Calculated properties

compound & symmetry & theory & V/N [Å3/atom] \\
\hline
LaCuTe2 & P21/c & r2SCAN+rVV10 & 28.8 \\
CsKAgSb & P21/m & r2SCAN+rVV10 & 36.8 \\